Simulation summary

- KAs2BrCl6 (Cmc21): r2SCAN+rVV10 density 2.78 g cm⁻³, decomposition energy ΔEd (compound minus competing phases) 31 meV per atom, E_coh per atom 2.74 eV per atom
- Li₃IrO₄ (#65): DFT-r2SCAN density 6.40 g cm⁻³, decomposition energy ΔEd (compound minus competing phases) 9 meV per atom, E_coh per atom 4.55 eV per atom
- SrPtCd (Pnma): DFT-PBE density 8.79 g cm⁻³, decomposition energy ΔEd (compound minus competing phases) -25 meV per atom, E_coh per atom 3.31 eV per atom, DOS(EF) 0.35 per eV per atom
- KNi₂AlO₆ (#162): r2SCAN+rVV10 density 3.63 g cm⁻³, decomposition energy ΔEd (compound minus competing phases) -11 meV per atom, E_coh per atom 4.93 eV per atom